Simulation summary

cubic ReSTe (No. 216) | HSE | calculated E$_{g}$^dir: 1.143 eV
triclinic Pd$_{2}$Co$_{13}$ (No. 2) | HSE | net magnetic moment μ: 1.8 μB/atom
Mo3RuCN (Imm2) | GGA-PBEsol | calculated bandgap energy: 0.0 eV
Ruddlesden-Popper Ba2ZrO4 (I4/mmm), +3% uniaxial strain along [001] | GGA-PBEsol | median of the energy distribution of optical transitions: 7.938 eV | strain energy E$_{s}$: 6.853 meV per atom | uniaxial tensile stress (negative in compression): 4.431 GPa
monoclinic Sc$_{4}$AsSb$_{2}$Bi (No. 10) | MACE-MPA-0 (machine-learned potential) | volume per atom: 25 Å^3/atom
trigonal Hf$_{3}$S$_{5}$Te (No. 156), under biaxial strain of +1.2% in the (0001) plane | rev-vdW-DF2 | density of states N(E) averaged over approximately E$_{F}$ ± 0.2 eV: 0.217 states/eV per atom | strain energy E$_{s}$: 2.821 meV per atom | mean in-plane stress σ$_{∥}$ (positive = tensile): 1.598 GPa
tetragonal Gd$_{3}$S$_{2}$F$_{4}$ (No. 139) | HSE | density of states N(E) averaged over approximately E$_{F}$ ± 0.2 eV: 0.179 states/eV per atom | DOS spin polarization near E$_{F}$: 62.30 % | maximum site-projected spin moment: 7.064 μB
monoclinic ordered Ta$_{0.5}$Nb$_{0.5}$Ir$_{5}$ (No. 12) | r²SCAN | bulk modulus K: 347 GPa